Calculated properties

DFT-PBE run on TaRuN (space group No. 129), neutral vacancy on the N sublattice (V_N), 24-atom cell finished: mean density of states in a window of roughly ±0.4 eV centred on EF = 0.675 states/eV per atom
PBE+D3(BJ) run on Sn2S2SeTe (space group P3m1) finished: mean density of states in a window of roughly ±0.4 eV centred on EF = 0.256 states/eV per atom